DFT results

crystal  symmetry  system  functional  average distance to 3 neighbouring Al atoms from the defect C whose closest Al is further away [angstrom]  average distance to 3 neighbouring Al atoms from the defect C whose closest Al is nearer [angstrom]
alpha-Al2O3  R-3c  carbon dopant on an oxygen site next to a carbon dopant on an oxygen site, C1 geometry, q = -2  HSE06 at r²SCAN's lattice  1.920  1.894